Computed values

Crystal, Space group, Case, Functional, Work function [eV]
cubic MnCoNiGe (110), #216, -, DFT-r2SCAN, 4.63
orthorhombic Sc3CO2 (150), #71, -, DFT-r2SCAN, 2.01
rhombohedral PdGe64 (02-21), #166, -, DFT-r2SCAN, 4.89
Cu3Au-type Pt3Cd (221), -, -, DFT-r2SCAN, 4.86
rhombohedral Zr2VAl3 (21-31), #166, -, DFT-PBEsol, 3.86
tetragonal Ni2GaSi2 (001), #139, no spin, DFT-r2SCAN, 4.56
Ta6Ga2Ge9As, C2, (10-1) surface, DFT-r2SCAN, 4.35
trigonal V2W (12-31), #164, -, DFT-r2SCAN, 4.09
Sc2AlC, P63/mmc, (10-10) surface, DFT-PBEsol, 2.78
CoOs2Au2Al4, I4/mmm, (001) surface, DFT-r2SCAN, 5.18
CsLa2Te3, P63/mmc, (0001) surface, r2SCAN+rVV10, 1.38
Pt3Si, C2/m, (110) surface, DFT-r2SCAN, 5.42
tetragonal OsPt3Si2 (110), #115, -, DFT-r2SCAN, 5.05
hexagonal LaNi2Ru3 (10-11), #191, -, DFT-r2SCAN, 4.03
tetragonal NaNi2Si2 (001), #139, no spin, DFT-r2SCAN, 2.36
Ti3V2Si3, P63/mcm, (11-22) surface, DFT-r2SCAN, 4.11
hexagonal KW3Te3 (32-50), #176, -, r2SCAN+rVV10, 3.49
cubic LiRuAl2 (111), #225, -, DFT-PBEsol, 3.48
triclinic Fe3Al2Si3 (010), #2, no spin, DFT-r2SCAN, 4.79
Pt6CuGa, Fm-3m, (110) surface, DFT-r2SCAN, 5.01
Ni2ZnGa, Fm-3m, "(110) surface, no spin", DFT-r2SCAN, 4.88
hexagonal BaCo2Al9 (11-20), #191, no spin, DFT-r2SCAN, 4.00
B2 ScRh (221), #221, -, DFT-r2SCAN, 3.41
cubic HfNi4Zn (100), #216, no spin, DFT-r2SCAN, 4.69